Calculations on neutral O at an interstitial site in Sc4InN5 (R-3m, No. 166) (30-atom cell, chemical potentials of the pure elements) with DFT (PBE) yield an energy of formation of 0.4 eV.
With DFT-LDA, we obtain for the (010) Hg6SeTe5 surface (Cm, No. 8) (t_film = 6.8 Å) an ionization energy of 5.1 eV.
Calculations on Ba3SrSi8 (R32, No. 155) with r2SCAN+rVV10 yield a bulk modulus B of 60 GPa.
With PBE+rVV10L, we obtain for an atomically thin sheet of WSeTe (P-3m1, No. 164) (layer count 1) a computed energy band gap of 1.4 eV.
With r2SCAN+SOC, we obtain for ScCu2N2Cl (P-6m2, No. 187) a DOS near E_F (about ±0.4 eV) of 0.780 states/eV per atom.
Calculations on the (010) surface of Ga3Sb2P (Imm2) (18.7 Å film) with HSE06@PBE yield a computed energy band gap of 0.8 eV.
With DFT (PBE), we obtain for a neutral Ta vacancy (site 1 of 2) in TaMoN2 (P3m1) (32-atom cell, from the pure elements) an energy of formation of 3.1 eV.
With DFT (PBE), we obtain for W3GeSi5 (Fmm2, No. 42) (remark: doubtful) a DOS near E_F (about ±0.2 eV) of 0.106 states/eV per atom.